DFT results

Task: estimate the r2SCAN+rVV10 result for a Sn atom (bonded to 4 N, and to 2 O of the surface) of intact adsorbed Sn(NMe2)4 on clean m-HfO2(-111) (0.76 nm⁻² coverage).
Answer: minimum Sn–N bond length 2.05 Å, Sn-N bond length (max) 2.21 Å, shortest adsorbate–surface Sn–O distance 2.24 Å, max. Sn-O bond length (adsorbate-substrate) 2.41 Å and z coordinate relative to the highest non-hydrogen atom of the slab without adsorbate 1.7 Å